DFT results

r2SCAN+rVV10 gives one triplet O2 molecule in borosilicate glass with four B to 15 Si (modelled as Si30B8O72) (at one cell's lowest site, centred 3.13 Å from the nearest atom of the undisturbed glass, closest contact O to B 3.00 Å, at rest) (remark: the glass is a bond-switching model; the search can miss sites where the gas takes an electron or reacts) a harmonic wavenumber of the guest with the glass held still (highest mode) of 1640 cm-1, a harmonic wavenumber of the guest with the glass held still (2nd highest mode) of 100 cm-1, a harmonic wavenumber of the guest with the glass held still (3rd highest mode) of 80 cm-1, a harmonic wavenumber of the guest with the glass held still (4th highest mode) of 60 cm-1 and a harmonic wavenumber of the guest with the glass held still (5th highest mode) of 30 cm-1.
r²SCAN predicts that an O atom (bonded to 3 In and 1 Ga; 2.92 Å from the defect) at an O vacancy holding one H (charge +1; as H on metal; the missing O was bonded to 2 In and 1 Ga; nearest metals In at 1.9 Å, In at 2.1 Å, Ga at 2.7 Å, Ga at 3.1 Å and Ga at 3.4 Å) in amorphous multicomponent oxide with In, Ga and Zn cations in a mole ratio of 3:2:1 (remark: not checked against measurements; a learned potential made the glass; without the cell's charged background, about 0.2 eV higher per unit of positive charge; with the core hole its sign may differ) has an initial-state O 1s binding-energy shift (relative to its element's mean in the defect-free film) of 0.12 eV and an initial-state O 1s binding-energy shift (relative to the same atom without the defect) of 0.09 eV.
HSE06 gives P_Si–P_Si in HfSiO4 [No. 141] (charge +1, spin 1/2, about C1 symmetry, nucleus: P with 4 O at 1.54 Å, part of the defect, 3.47 Å from the atom with the most spin) (remark: this charge is never the stable one; the isotropic part lacks core polarization) an isotropic ³¹P hyperfine coupling a of -1.18 MHz and an axial ³¹P hyperfine coupling b (A∥ = a + 2b) of 0.73 MHz.
r2SCAN-D4/SMD//B3LYP-D4 gives H2SO5-mediated Si–Si oxidation in water at the SiH(OH)-Si edge unit of a Si(100) cluster model (ten-atom Si cage, dangling bonds saturated with hydrogen) (3 further explicit waters, etchant at 1 mol/L, its parts already together, a second alternative to the lowest path found, multistep oxidation) (remark: this method missed its lab check) a Gibbs energy barrier at 25 °C (largest rise from the reactants or any minimum reached first) of 73.9 kJ/mol.